{"compound": "aluminum nitride", "system": "nearest-neighbor Y(Al)–V(N) pair, minimum-energy configuration at every charge state", "method": "DD-r2SCAN", "remark": "the spin is unsure; not checked against measurements", "transition level ε(0/−) measured from the VBM [eV]": 4.89, "shift per unit pressure of the (0/-1) defect level measured from the valence band edge, E_T − E_V [meV/GPa]": 11, "pressure dependence of the (0/-1) level depth below E_C, d(E_C − E_T)/dP [meV/GPa]": 33}
{"compound": "alpha-alumina", "space_group": "R-3c, no. 167", "system": "nearest-neighbor Zn(Al)–H(i) pair, spin state with total moment 0 μB for defect charge 0 and 1 μB for defect charge -1, metastable form of the defect at charge -1", "method": "r²SCAN", "remark": "one charge is never the lowest (negative U); this method missed its lab check", "transition level ε(0/−) measured from the VBM [eV]": 5.95, "transition level ε(0/−) measured down from the CBM [eV]": 1.20}
{"compound": "ordered Hf0.5Zr0.5O2", "space_group": "P-1, no. 2", "system": "Ag(i), chemically ordered alloy", "method": "G₀W₀@r2SCAN + r2SCAN relaxation energies", "remark": "a lower state may be missing; less sure for a partly filled d or f shell; the carriers may be the host's own; the host's gap may be too narrow; not converged with the cell's size; not checked against measurements", "transition level ε(2+/+) measured from the VBM [eV]": 1.44, "transition level ε(+/−) measured from the VBM [eV]": 4.80}
{"compound": "cristobalite-like germanium diselenide", "space_group": "I-42d, no. 122", "system": "Ni(i)", "method": "r2SCAN+rVV10 with HSE06 band edges", "remark": "a lower state may be missing; less sure for a partly filled d or f shell; a charge may not be stable", "transition level ε(2+/+) measured from the VBM [eV]": 0.23, "transition level ε(2+/+) measured down from the CBM [eV]": 2.15}
{"compound": "cubic Y2O3", "space_group": "Ia-3", "system": "vanadium (V, which isn't a vacancy) on Y's site, on the Y site with 6 O neighbours at a mean 2.28 Å, net spin 0 μB at charge +2 and 1 μB at charge +1", "method": "HISS", "remark": "this method missed its lab check", "transition level ε(2+/+) measured from the VBM [eV]": 2.00, "transition level ε(2+/+) measured down from the CBM [eV]": 4.42}
{"compound": "gallium arsenide", "system": "Ta(Ga), M_tot = 0 μ_B at q = +2, M_tot = 1 μ_B at q = +1", "method": "HSE", "transition level ε(2+/+) measured from the VBM [eV]": 0.15, "transition level ε(2+/+) measured down from the CBM [eV]": 1.20}
{"compound": "wurtzite ZnO", "space_group": "P63mc", "system": "Sb on Zn's site, net spin 0 μB at charge +3 and 1 μB at charge +2, in a metastable form at charge +3", "method": "HISS", "remark": "one charge is never the lowest (negative U); this method missed its lab check", "transition level ε(3+/2+) measured from the VBM [eV]": 1.93, "transition level ε(3+/2+) measured down from the CBM [eV]": 1.53}
{"compound": "gallium nitride", "system": "nearest-neighbor Fe(Ga)–Ge(Ga) pair, minimum-energy configuration at every charge state", "method": "HSE", "remark": "its two charges lie on unlike sites or axes; not checked against measurements", "transition level ε(+/0) measured from the VBM [eV]": 2.20, "shift per unit pressure of the (+1/0) defect level measured from the valence band edge, E_T − E_V [meV/GPa]": 9, "pressure dependence of the (+1/0) level depth below E_C, d(E_C − E_T)/dP [meV/GPa]": 29}